{"formula": "ZrIBr", "sg": "#62", "xc": "rev-vdW-DF2", "net magnetization [μB per atom]": 0.00}
{"formula": "Ba3NTe", "sg": "#194", "xc": "PBE, from the Fermi surface", "mean plasma energy ħω_p [eV]": 2.65}
{"formula": "Ba2Ca(BO3)2", "sg": "#12", "xc": "DFT-r2SCAN", "G [GPa]": 38, "Young's modulus [GPa]": 99}
{"formula": "ordered Sr1.5Ca0.5Pt", "sg": "#115", "xc": "PBEsol, harmonic", "PBEsol frequency of the lowest zone-center optical mode (imaginary given as negative) [cm⁻¹]": 49, "ω_max(Γ) (PBEsol, no NAC) [cm⁻¹]": 185, "minimum phonon wavenumber over wave vectors that double the unit cell (DFT-PBEsol, negative when imaginary) [cm⁻¹]": 25, "most negative phonon frequency (PBEsol, 0 if no imaginary modes) [cm⁻¹]": 0, "maximum lattice vibrational frequency at the PBEsol level [cm⁻¹]": 185, "⟨ωph⟩ from PBEsol [cm⁻¹]": 100}
{"formula": "ZnSeO4·H2O", "sg": "#15", "xc": "DFT-HSE06", "theoretical VBM–CBM gap [eV]": 5.14}
{"formula": "InCrBr3", "sg": "#15", "xc": "r2SCAN+rVV10", "formation energy [eV per atom]": -0.87}
{"formula": "Sb2Te3", "sg": "R3m", "xc": "rev-vdW-DF2", "formation energy with respect to competing phases [meV per atom]": 11}
{"formula": "ZnAl2As4", "sg": "#33", "case": "temperature: 300, bands: hse06, carriers: holes, doping: 19", "xc": "AMSET (r2SCAN's bands fitted to HSE06's, with spin-orbit coupling)", "AMSET thermopower at 300 K for 10¹⁹ cm⁻³ hole doping [μV/K]": 277}
{"formula": "LiDyPb2", "sg": "#123", "xc": "DFT-PBEsol", "remark": "4f moments left out", "net magnetization [μB per atom]": 0.00}
{"formula": "beta-Zn2(SeO3)Cl2", "xc": "r2SCAN+D4", "static dielectric constant": 7.3}
{"formula": "Ca3Ga2Si3O12 garnet", "xc": "Boltzmann equation in r2SCAN", "average phonon linewidth-to-frequency ratio at 300 K from the Boltzmann transport equation with r2SCAN [%]": 1.1}
{"formula": "Sc5Ru3", "sg": "#193", "xc": "r2SCAN+rVV10", "net magnetization [μB per atom]": 0.00}